Calculated properties

MS1 gives Al2PtPd (space group P4/mmm) an electronic DOS in a window of about ±0.2 eV centered on the Fermi energy of 0.325 states/eV per atom and a Fermi-surface average of vF of 9.465 10⁵ m/s.
vdW-DF-cx predicts that HgMgP₄Sn₂ (space group I-4, no. 82) (under uniaxial strain of -0.8% in the [001] direction) has a strain energy per atom of 0.228 meV atom⁻¹ and a uniaxial stress σ (positive in tension) of -0.353 GPa.
PBEsol gives BeSTe₂Zn₂ (space group P6₃mc, no. 186) (biaxially strained by -1.5% in the (11-20) plane) (remark: without LO-TO splitting) an ω_max(Γ) of 592 1/cm.
r²SCAN predicts that Pd5Sn (space group C2/m) (+1.5% biaxial strain in the (010) plane) has a mean atomic volume of 15.7 Å^3/atom.